Relaxed structures from a DFT study of the reaction WF6* → WF5* + F* on Si-terminated tetragonal WSi2(112) precovered with 14.5 F per nm²

They can include metastable forms and reference structures, such as a clean host or a free molecule. Learned potentials proposed many of the starting structures, and made any amorphous part.

A slab (F18Si60W24), relaxed in rev-vdW-DF2 with the first 48 atoms held:
102
Lattice="12.8777 0 0 -3.2607 9.6582 0 0 0 27.5" pbc="T T F"
Si 3.079 3.092 6
Si 9.518 3.092 6
Si -0.154 6.311 6
Si 6.285 6.311 6
Si 3.051 9.531 6
Si 9.49 9.531 6
Si 5.51 2.3 6.67
Si 11.949 2.3 6.67
Si 2.276 5.519 6.67
Si 8.715 5.519 6.67
Si -0.957 8.739 6.67
Si 5.482 8.739 6.67
W 1.479 1.485 7.322
W 7.918 1.485 7.322
W 4.685 4.705 7.322
W 11.124 4.705 7.322
W 1.451 7.924 7.322
W 7.89 7.924 7.322
Si 3.887 0.671 7.973
Si 10.326 0.671 7.973
Si 0.654 3.89 7.973
Si 7.093 3.89 7.973
Si 3.86 7.109 7.973
Si 10.299 7.109 7.973
Si 3.085 3.098 8.643
Si 9.524 3.098 8.643
Si -0.148 6.317 8.643
Si 6.29 6.317 8.643
Si 3.057 9.537 8.643
Si 9.496 9.537 8.643
W 5.493 2.283 9.294
W 11.932 2.283 9.294
W 2.26 5.503 9.294
W 8.699 5.503 9.294
W -0.973 8.722 9.294
W 5.465 8.722 9.294
Si 1.462 1.468 9.946
Si 7.901 1.468 9.946
Si 4.668 4.688 9.946
Si 11.107 4.688 9.946
Si 1.435 7.907 9.946
Si 7.874 7.907 9.946
Si 3.893 0.676 10.616
Si 10.332 0.676 10.616
Si 0.66 3.896 10.616
Si 7.099 3.896 10.616
Si 3.866 7.115 10.616
Si 10.304 7.115 10.616
W 3.067 3.077 11.228
W 9.503 3.067 11.248
W 6.267 6.292 11.233
W -0.166 6.325 11.284
W 3.05 9.526 11.255
W 9.47 9.517 11.253
Si 5.486 2.274 11.894
Si 5.464 8.651 11.937
Si 2.26 5.501 11.998
Si -1.028 8.767 12.028
Si 11.9 2.23 12.092
Si 8.637 5.447 12.075
Si 7.886 1.47 12.512
Si 11.067 4.67 12.48
Si 7.874 7.903 12.45
Si 1.488 1.52 12.561
Si 4.662 4.683 12.627
Si 1.5 7.959 12.568
W 3.917 0.705 13.128
W 0.702 3.954 13.217
W 3.912 7.098 13.176
W 10.298 7.196 13.241
W 10.293 0.638 13.285
W 7.079 3.839 13.251
Si 3.054 3.037 13.764
Si -0.419 6.054 13.788
Si 2.938 9.499 13.839
Si 5.756 5.805 14.513
Si 8.706 8.795 14.464
Si 8.783 2.254 14.588
Si 5.353 2.536 14.558
Si 5.278 8.859 14.557
F -0.525 3.193 15.028
F 2.855 0.068 15.06
Si 11.678 1.658 15.107
Si 8.361 4.802 15.126
F 9.438 6.088 15.066
F 2.733 6.232 15.144
F 6.922 6.848 15.105
F 0.287 7.404 15.13
Si -1.218 8.265 15.052
F 0.308 0.958 15.314
F 9.748 3.72 15.383
Si 1.808 4.867 15.386
F 5.143 5.316 15.926
F 8.226 1.822 16.039
F 8.553 8.518 16.041
F 5.253 2.284 16.138
F 5.204 8.724 16.156
F 2.74 3.919 16.299
F 0.742 5.304 16.501
F 11.139 1.696 16.604
F 7.923 4.874 16.649
F -1.634 8.148 16.576
